{"formula": "Hg2As3Br", "sg": "C2/c", "case": "(110) surface, 12.1 Å film", "xc": "LDA", "remark": "doubtful: it includes the strain energy of another functional's geometry", "surface energy per unit area [J/m²]": 0.37}
{"formula": "GeC7", "sg": "Cm", "xc": "LDA", "electron effective mass [m0]": 0.41}
{"formula": "SnPbSi4CGe5", "sg": "R3", "xc": "r2SCAN", "remark": "doubtful: the cell and its end members may not have kept one structure", "energy of mixing ΔE_mix (reference states: Sn2Si4CGe5 and Pb2Si4CGe5, both in space group R3) [meV/atom]": 10.98}
{"formula": "VRuTe3", "sg": "R-3", "xc": "r2SCAN", "incompressibility [GPa]": 57}
{"formula": "ScTi2VO6", "sg": "R3", "case": "neutral Sc vacancy, 40-atom cell", "xc": "PBEsol", "electronic DOS in a window of about ±0.4 eV centered on the Fermi energy [states/eV per atom]": 0.476, "spin polarization around the Fermi energy [%]": 14.80, "M_tot per cell [μ_B]": 10.94, "maximum spin magnetic moment on a single atom [μ_B]": 1.786}
{"formula": "NbNiAl2", "sg": "P4/mmm", "xc": "rVV10", "electronic DOS in a window of about ±0.4 eV centered on the Fermi energy [states/eV per atom]": 0.410}
{"formula": "ZrCuGe (0 0 1)", "sg": "Pnma", "case": "11.0 Å film", "xc": "PBEsol", "vacuum work function [eV]": 3.52}
{"formula": "Hf2CuZn6", "sg": "P-3m1", "xc": "r2SCAN+SOC", "electronic DOS in a window of about ±0.4 eV centered on the Fermi energy [states/eV per atom]": 0.571}